harmonic transition-state theory on optB88-vdW//rev-vdW-DF2 predicts that the surface reaction Al(CH$_3$)Cl$_2$_ads → Al(CH$_3$)Cl_ads + Cl_ads on single-crystal Co(0001) (remark: the same calculation in rev-vdW-DF2 missed its lab check on barriers; a bond is so stretched that an adsorbate may be little more than its pieces; further bonds break past the saddle) has a log10 of the forward rate constant in s⁻¹ (200 °C) of 12.0, a log10 of the forward rate constant in s⁻¹ (300 °C) of 12.1 and a log10 of the forward rate constant in s⁻¹ (400 °C) of 12.1.

LAK on r²SCAN geometries predicts that a Zn atom (bonded to 5 O; to 4 O without the defect; 2.28 Å from the defect) at an O vacancy (charge +2; the missing O was bonded to 1 In and 3 Zn; nearest metals Zn at 2.2 Å, Zn at 2.2 Å, Zn at 2.3 Å, In at 2.4 Å and Zn at 3.0 Å) in amorphous In-Ga-Zn oxide (In:Ga:Zn = 1:3:6) (remark: such values missed their lab check; a learned potential made the glass; includes a lasting rearrangement of the glass) has a quadrupole coupling C_Q of ⁶⁷Zn of 13.7 MHz.

RPBE//rev-vdW-DF2 gives the reaction N2H4* → 2 NH2* on Ru(10-15) precovered with 1.8 acac per nm² (1.69 nm² cell, acac: acetylacetonate) (remark: the clean surface's cell may differ in width) an energy of the transition state less that on the clean surface, both relative to the gas of 0.05 eV.

HSE06 on r²SCAN geometries predicts that an In atom (bonded to 6 O; 3.48 Å from the defect) at an O vacancy holding two H (charge 0; as two H on metals; the missing O was bonded to 4 In; nearest metals In at 2.1 Å, In at 2.2 Å, In at 2.4 Å, In at 2.9 Å and In at 3.9 Å) in amorphous In2O3 (remark: such values missed their lab check, which had only other elements; a learned potential made the glass) has a quadrupole coupling C_Q of ¹¹⁵In of 135 MHz.

HSE06 ΔSCF gives a Si atom (bonded to 3 O at 1.62 to 1.64 Å and 1 Si at 2.42 Å; 1.4 Å from the defect's centre; 6.1 Å into the amorphous SiO2 from the interface) at an O vacancy (charge 0; 6.2 Å into the amorphous SiO2 from the interface) in a stack of layer of (001)-oriented m-HfO$_2$ with an amorphous SiO$_2$ underlayer (remark: atoms' shifts narrowly missed their lab check; one small model of the interface; the frozen core made Si's shifts 12% too large in test molecules) a core-level Si 2p binding-energy shift (relative to the same atom without the defect) of -0.69 eV.

r2SCAN predicts that an As dangling bond (backed by two Ga and one As) near the interface of Al2O3 on As-terminated GaAs(001) (1.6 Å into the GaAs from interface 2, the lower As-terminated (001) face of GaAs against Al2O3, total charge 0, reaction: among the atoms of As-H + HF, a step that breaks As-H, As-H, Ga-As and Al-F and forms As-As, As-H, Ga-H, Al-F, O-Al and Al-F) (remark: one path at one site in one model; an end point may not be fully relaxed; the path dips below its start; not checked against measurements) has a reaction energy (final less initial state) of 0.50 eV.

HSE06 predicts that V_O in a-InGaZnO$_4$ (averaged over 5 O sites, each coordinated by 2 In, 1 Ga and 1 Zn) (remark: a learned potential made the glass; not checked against measurements; the RPA puts such levels lower in energy; some of its traps are shallow in r2SCAN, and may ionise in a larger cell) has a transition level below conduction band (+2/0) of -0.08 eV and a transition level below conduction band (+2/0, after any downhill hop at each charge) of -0.29 eV.

r²SCAN + transition-state theory with a kT/h prefactor gives an N dangling bond (backed by three Ga) near the interface of Al2SiO5 on GaN(0001) (1.0 Å into the GaN from interface 2, the N face, (000-1), of GaN against Al2SiO5, total charge 0, reaction: N-H + H′2 → N-H′ + HH′) (remark: one path at one site in one model; not checked against measurements) a log10 of the zero-point-corrected forward rate per second (at 125 °C) of -13.7, a log10 of the zero-point-corrected forward rate per second (at 400 °C) of -2.6, a log10 of the zero-point-corrected reverse rate per second (at 125 °C) of -13.7 and a log10 of the zero-point-corrected reverse rate per second (at 400 °C) of -2.6.

r2SCAN gives cation-codoped polar orthorhombic ZrO$_2$ containing Ba (6.25% of cation sites) and Nb (12.5% of cation sites) (fully relaxed at zero stress, one Zr$_{26}$Nb$_4$Ba$_2$O$_{64}$ special quasirandom structure, uniform switching path that exchanges the polar and spacer layers) (remark: not checked against measurements) a switching barrier of 28.2 meV per formula unit, an energy of the reversed state relative to the start, with the dopants left in place of -11.9 meV per formula unit and a spontaneous polarization (half the charge switched along c) of 46.1 μC/cm².

HISS predicts that La on Zr's site next to a vacancy of O in HfZrO4 (space group Pc) (on the O site with 1 Hf + 2 Zr neighbours at a mean 2.11 Å, net spin 1 μB at charge -2 and 0 μB at charge -3) (remark: one charge is never the lowest (negative U); this method missed its lab check) has a transition level above valence band (-2/-3) of 5.96 eV and a transition level below conduction band (-2/-3) of 0.54 eV.

DD-RSH-CAM predicts that a niobium atom occupying a germanium lattice site ($\mathrm{Nb_{Ge}}$) in ordered GeSe$_{0.25}$S$_{0.75}$ (space group P$\bar{1}$) (ordered compound, not a random alloy, Wyckoff site 2i, 3 × S at d$_{avg}$ = 2.44 Å) has a lowest stable charge of -1 e.

r²SCAN + dilute-defect thermodynamics gives Al6Re (space group Cmcm) (0.2 at.% excess Re) (remark: this method missed its lab check on diffusion in compounds; a lower path may exist; may not be converged with the cell's size) an effective activation energy at 300 °C of diffusion by the Re vacancy, formation plus migration (along a) of 6.98 eV.

HSE06 on r²SCAN geometries gives a Ga atom (bonded to 4 O; 3.96 Å from the defect) at interstitial H (charge +1; as a hydroxyl; nearest metals In at 2.4 Å, In at 2.6 Å, In at 2.6 Å, In at 2.8 Å and In at 2.9 Å) in amorphous indium gallium oxide with an atomic In:Ga ratio of 3:1 (remark: such values missed their lab check; a learned potential made the glass) a quadrupole coupling C_Q of ⁷¹Ga of -23.3 MHz.

PBEsol on HSE06 geometries gives the complex formed by a hydrogen interstitial and a beryllium atom occupying an aluminum lattice site ($\mathrm{H_{i}}$–$\mathrm{Be_{Al}}$) in 2H-aluminum nitride (charge -1, spin 1/2, about Cs symmetry, nucleus: Be with 4 N at 1.81 to 1.86 Å, part of the defect, 2.37 Å from the atom with the most spin) (remark: this charge is never the stable one) an isotropic ⁹Be hyperfine coupling a of -1.07 MHz, an axial ⁹Be hyperfine coupling b (A∥ = a + 2b) of -0.43 MHz, a quadrupole coupling eQVzz/h of ⁹Be of -0.12 MHz and a net spin on the atom (in its Voronoi cell) of 0.003 electrons.

r2SCAN predicts that ZnTe:Br (F-43m, [Br] = 1.1×10²¹ cm⁻³, 6.25% of the Te sublattice) (neutral dopants in a periodic supercell, undoped r2SCAN+rVV10 lattice parameters) (remark: not checked against measurements; rough, as the carriers share unlike valleys) has a mean linear lattice strain if the cell were freed of 0.209 %, a linear lattice strain per dopant density of 1.88 Å³ and a calculated change in the band gap from the dopants' lattice strain alone of -0.032 eV.

transition-state theory on RPBE//r²SCAN+rVV10 gives the reaction O-BCl2* + H2O → O-BCl(OH)* + HCl (co-reactant's ligand exchange; following O-H* + BCl3 → O-BCl2* + HCl; the grafted B is bonded to one O of the surface) on (0001) surface of α-Al$_2$O$_3$, hydroxylated with 15.3 bridging OH per nm² (lateral cell size 1.37 nm²) (remark: r2SCAN+rVV10 missed its lab check on barriers; a lower path may exist) a log10 of the rate of crossing the barrier in s⁻¹ (from the gas at 1 Torr, per free site, 100 °C) of -4.5, a log10 of the rate of crossing the barrier in s⁻¹ (from the gas at 1 Torr, per free site, 200 °C) of -3.4, a log10 of the rate of crossing the barrier in s⁻¹ (from the gas at 1 Torr, per free site, 300 °C) of -2.6, a log10 of the rate of crossing the barrier in s⁻¹ (from the gas at 1 Torr, per free site, 400 °C) of -2.1, a log10 of the rate constant of crossing the barrier in s⁻¹ (from the adsorbed state, 100 °C) of 3.3 and a log10 of the rate constant of crossing the barrier in s⁻¹ (from the adsorbed state, 200 °C) of 5.0.